{"compound": "NbPd9Sn2", "space_group": "P4/mmm", "method": "r²SCAN", "orbital-resolved DOS at EF for Nb 4d (eV⁻¹ per Nb atom)": 0.89, "orbital-resolved DOS at EF for Pd 4d (eV⁻¹ per Pd atom)": 0.20, "orbital-resolved DOS at EF for Sn 5s (eV⁻¹ per Sn atom)": 0.009, "orbital-resolved DOS at EF for Sn 5p (eV⁻¹ per Sn atom)": 0.46}
{"compound": "Rh₃Ir", "space_group": "I4/mmm, No. 139", "method": "r²SCAN", "orbital-resolved DOS at EF for Rh 4d (eV⁻¹ per Rh atom)": 1.11, "orbital-resolved DOS at EF for Ir 5d (eV⁻¹ per Ir atom)": 0.87}
{"compound": "TiPd₂Au₃", "space_group": "P2₁/m, No. 11", "method": "r²SCAN", "orbital-resolved DOS at EF for Ti 3d (eV⁻¹ per Ti atom)": 1.29, "orbital-resolved DOS at EF for Pd 4d (eV⁻¹ per Pd atom)": 0.21, "orbital-resolved DOS at EF for Au 5d (eV⁻¹ per Au atom)": 0.090}
{"compound": "Y₃Ni₇Si₄", "space_group": "C2/m, No. 12", "method": "r²SCAN", "orbital-resolved DOS at EF for Y 4d (eV⁻¹ per Y atom)": 0.47, "orbital-resolved DOS at EF for Ni 3d (eV⁻¹ per Ni atom)": 0.51, "orbital-resolved DOS at EF for Si 3p (eV⁻¹ per Si atom)": 0.41}
{"compound": "La₂YMg₉", "space_group": "R3̄m, No. 166", "method": "r²SCAN", "orbital-resolved DOS at EF for La 5d (eV⁻¹ per La atom)": 1.77, "orbital-resolved DOS at EF for La 4f (eV⁻¹ per La atom)": 0.13, "orbital-resolved DOS at EF for Y 4d (eV⁻¹ per Y atom)": 1.58}
{"compound": "Tl₆TaCl₁₂", "space_group": "R3̄, No. 148", "method": "r²SCAN+rVV10", "orbital-resolved DOS at EF for Tl 6s (eV⁻¹ per Tl atom)": 0.64, "orbital-resolved DOS at EF for Tl 6p (eV⁻¹ per Tl atom)": 0.099, "orbital-resolved DOS at EF for Ta 5d (eV⁻¹ per Ta atom)": 0.13, "orbital-resolved DOS at EF for Cl 3p (eV⁻¹ per Cl atom)": 0.53}
{"compound": "HfZrC", "space_group": "C2/m", "method": "r²SCAN", "orbital-resolved DOS at EF for Hf 5d (eV⁻¹ per Hf atom)": 0.70, "orbital-resolved DOS at EF for Zr 4d (eV⁻¹ per Zr atom)": 0.75, "orbital-resolved DOS at EF for C 2p (eV⁻¹ per C atom)": 0.13}
{"compound": "AgMnSeF₂", "space_group": "P4/mmm, No. 123", "method": "r²SCAN", "orbital-resolved DOS at EF for Ag 4d (eV⁻¹ per Ag atom)": 0.12, "orbital-resolved DOS at EF for Mn 3d (eV⁻¹ per Mn atom)": 0.34, "orbital-resolved DOS at EF for Se 4p (eV⁻¹ per Se atom)": 0.50, "orbital-resolved DOS at EF for F 2p (eV⁻¹ per F atom)": 0.061}
{"compound": "La2RhCuAu", "space_group": "P21/m", "method": "r²SCAN", "orbital-resolved DOS at EF for La 5d (eV⁻¹ per La atom)": 0.92, "orbital-resolved DOS at EF for La 4f (eV⁻¹ per La atom)": 0.087, "orbital-resolved DOS at EF for Rh 4d (eV⁻¹ per Rh atom)": 0.31, "orbital-resolved DOS at EF for Cu 3d (eV⁻¹ per Cu atom)": 0.11, "orbital-resolved DOS at EF for Au 5d (eV⁻¹ per Au atom)": 0.064}
{"compound": "Ti₅Ta₂Nb", "space_group": "Fmm2, No. 42", "method": "r²SCAN", "orbital-resolved DOS at EF for Ti 3d (eV⁻¹ per Ti atom)": 1.11, "orbital-resolved DOS at EF for Ta 5d (eV⁻¹ per Ta atom)": 0.89, "orbital-resolved DOS at EF for Nb 4d (eV⁻¹ per Nb atom)": 1.06}
{"compound": "CeNiGa₆", "space_group": "P4/mmm, No. 123", "method": "r²SCAN", "orbital-resolved DOS at EF for Ce 5d (eV⁻¹ per Ce atom)": 0.29, "orbital-resolved DOS at EF for Ce 4f (eV⁻¹ per Ce atom)": 1.16, "orbital-resolved DOS at EF for Ni 3d (eV⁻¹ per Ni atom)": 0.25, "orbital-resolved DOS at EF for Ga 4s (eV⁻¹ per Ga atom)": 0.048, "orbital-resolved DOS at EF for Ga 4p (eV⁻¹ per Ga atom)": 0.17}
{"compound": "Hf₂CBi₂", "space_group": "R3̄m, No. 166", "method": "r²SCAN+rVV10", "orbital-resolved DOS at EF for Hf 5d (eV⁻¹ per Hf atom)": 0.41, "orbital-resolved DOS at EF for C 2p (eV⁻¹ per C atom)": 0.064, "orbital-resolved DOS at EF for Bi 6s (eV⁻¹ per Bi atom)": 0.019, "orbital-resolved DOS at EF for Bi 6p (eV⁻¹ per Bi atom)": 0.30}
{"compound": "Y₂Ru₂B₂C", "space_group": "C2/m, No. 12", "method": "r²SCAN", "orbital-resolved DOS at EF for Y 4d (eV⁻¹ per Y atom)": 0.47, "orbital-resolved DOS at EF for Ru 4d (eV⁻¹ per Ru atom)": 0.44, "orbital-resolved DOS at EF for B 2p (eV⁻¹ per B atom)": 0.16, "orbital-resolved DOS at EF for C 2p (eV⁻¹ per C atom)": 0.14}
{"compound": "PdPtZn₂", "space_group": "P4/mmm, No. 123", "method": "r²SCAN", "orbital-resolved DOS at EF for Pd 4d (eV⁻¹ per Pd atom)": 0.096, "orbital-resolved DOS at EF for Pt 5d (eV⁻¹ per Pt atom)": 0.14, "orbital-resolved DOS at EF for Zn 3d (eV⁻¹ per Zn atom)": 0.008}
{"compound": "SrIrGe", "space_group": "P213", "method": "r²SCAN", "orbital-resolved DOS at EF for Sr 4d (eV⁻¹ per Sr atom)": 0.48, "orbital-resolved DOS at EF for Ir 5d (eV⁻¹ per Ir atom)": 0.69, "orbital-resolved DOS at EF for Ge 4s (eV⁻¹ per Ge atom)": 0.048, "orbital-resolved DOS at EF for Ge 4p (eV⁻¹ per Ge atom)": 0.67}
{"compound": "Pd₆BiSe₂", "space_group": "I4mm, No. 107", "method": "r²SCAN", "orbital-resolved DOS at EF for Pd 4d (eV⁻¹ per Pd atom)": 0.50, "orbital-resolved DOS at EF for Bi 6s (eV⁻¹ per Bi atom)": 0.099, "orbital-resolved DOS at EF for Bi 6p (eV⁻¹ per Bi atom)": 0.62, "orbital-resolved DOS at EF for Se 4p (eV⁻¹ per Se atom)": 0.71}
{"compound": "Ba₃Pd₂", "space_group": "R3̄, No. 148", "method": "r²SCAN", "orbital-resolved DOS at EF for Ba 5d (eV⁻¹ per Ba atom)": 0.64, "orbital-resolved DOS at EF for Pd 4d (eV⁻¹ per Pd atom)": 0.082}
{"compound": "Mn2Ni4Zn2C", "space_group": "I4/mmm", "method": "r²SCAN", "orbital-resolved DOS at EF for Mn 3d (eV⁻¹ per Mn atom)": 0.15, "orbital-resolved DOS at EF for Ni 3d (eV⁻¹ per Ni atom)": 0.22, "orbital-resolved DOS at EF for Zn 3d (eV⁻¹ per Zn atom)": 0.004, "orbital-resolved DOS at EF for C 2p (eV⁻¹ per C atom)": 0.11}
{"compound": "FeB₄", "space_group": "P6₃/mmc, No. 194", "method": "r²SCAN", "orbital-resolved DOS at EF for Fe 3d (eV⁻¹ per Fe atom)": 0.96, "orbital-resolved DOS at EF for B 2p (eV⁻¹ per B atom)": 0.087}
{"compound": "YCoNiSi₂", "space_group": "I4̄m2, No. 119", "method": "r²SCAN", "orbital-resolved DOS at EF for Y 4d (eV⁻¹ per Y atom)": 0.46, "orbital-resolved DOS at EF for Co 3d (eV⁻¹ per Co atom)": 0.51, "orbital-resolved DOS at EF for Ni 3d (eV⁻¹ per Ni atom)": 0.30, "orbital-resolved DOS at EF for Si 3p (eV⁻¹ per Si atom)": 0.20}
{"compound": "Sc₂Ga₂Al₃", "space_group": "C2/m, No. 12", "method": "r²SCAN", "orbital-resolved DOS at EF for Sc 3d (eV⁻¹ per Sc atom)": 0.85, "orbital-resolved DOS at EF for Ga 4s (eV⁻¹ per Ga atom)": 0.015, "orbital-resolved DOS at EF for Ga 4p (eV⁻¹ per Ga atom)": 0.28, "orbital-resolved DOS at EF for Al 3p (eV⁻¹ per Al atom)": 0.19}
{"compound": "ordered Hf₀.₂Zr₀.₈Fe", "space_group": "P4/mmm, No. 123", "method": "r²SCAN", "orbital-resolved DOS at EF for Hf 5d (eV⁻¹ per Hf atom)": 0.26, "orbital-resolved DOS at EF for Zr 4d (eV⁻¹ per Zr atom)": 0.29, "orbital-resolved DOS at EF for Fe 3d (eV⁻¹ per Fe atom)": 0.39}
{"compound": "TiRhIr₂", "space_group": "P4/mmm, No. 123", "method": "r²SCAN", "orbital-resolved DOS at EF for Ti 3d (eV⁻¹ per Ti atom)": 0.46, "orbital-resolved DOS at EF for Rh 4d (eV⁻¹ per Rh atom)": 0.59, "orbital-resolved DOS at EF for Ir 5d (eV⁻¹ per Ir atom)": 0.65}
{"compound": "YRhBi₂", "space_group": "P4/nmm, No. 129", "method": "r²SCAN+rVV10", "orbital-resolved DOS at EF for Y 4d (eV⁻¹ per Y atom)": 0.46, "orbital-resolved DOS at EF for Rh 4d (eV⁻¹ per Rh atom)": 0.76, "orbital-resolved DOS at EF for Bi 6s (eV⁻¹ per Bi atom)": 0.026, "orbital-resolved DOS at EF for Bi 6p (eV⁻¹ per Bi atom)": 0.33}